DFT results

adsorbate-free In2O3(111) (bixbyite), top In atom (originally bonded to 5 O) carrying 3 SCH3 (the surface has 3 H on its O atoms), 1.78 nm² surface cell
functional: r2SCAN+rVV10
remark: a state may be metastable
q_Bader(In): 1.61 e
total net charge on the ligands (Bader): -1.33 e
distance the In atom is displaced outwards: 1.55 angstrom
d_min(In–surface): 2.10 angstrom
remaining back-bond count of the In atom to the surface: 2

InF3(01-12) surface, top In atom (originally bonded to 6 F) carrying 1 TMEDA (TMEDA = tetramethylethylenediamine), 1.17 nm² surface cell
functional: r2SCAN+rVV10
q_Bader(In): 2.16 e
total net charge on the ligands (Bader): 0.39 e
distance the In atom is displaced outwards: 0.16 angstrom
d_min(In–surface): 2.06 angstrom
remaining back-bond count of the In atom to the surface: 5